DFT results

intermetallic Al3Sc (Pm-3m), L12 structure, hydrostatic tension of 2 GPa held constant, (111)[11-2] shear, other stresses relaxed, stress and strain zeroed at the hydrostatic state | DFT-r2SCAN | Al–Al distance for the most elongated Al–Al neighbor pair under 14% shear strain: 3.153 angstrom | Al–Al distance for the most elongated Al–Al neighbor pair under 17.5% shear strain: 3.223 angstrom | Al–Al distance for the most elongated Al–Al neighbor pair under 21% shear strain: 3.292 angstrom | Al–Al distance for the most elongated Al–Al neighbor pair under 22.8% shear strain: 3.326 angstrom | Al–Al distance for the most elongated Al–Al neighbor pair under 24.5% shear strain: 3.358 angstrom
intermetallic PtAl2 (Fm-3m), CaF2-type lattice under a superposed hydrostatic pressure of 4 GPa, sheared in the (001) plane in the [110] direction, other stresses relaxed, referenced to the compressed state | DFT-r2SCAN | Al–Al distance for the most elongated Al–Al neighbor pair under 0% shear strain: 2.924 angstrom | Al–Al distance for the most elongated Al–Al neighbor pair under 1.4% shear strain: 2.941 angstrom | Al–Al distance for the most elongated Al–Al neighbor pair under 3.5% shear strain: 2.970 angstrom | Al–Al distance for the most elongated Al–Al neighbor pair under 7% shear strain: 3.021 angstrom